Calculated properties

Formula, System, Method, Average bond distance of Be to its bonded neighbors [Å], Average bond distance of O to its bonded neighbors [Å]
wurtzite-structure ZnO with 8.33% of its cation sites occupied by Be, "(0001) growth plane, -1% biaxial strain, disorder represented by a single quasi-random Zn44Be4O48 supercell", r²SCAN+rVV10, 1.682, 1.915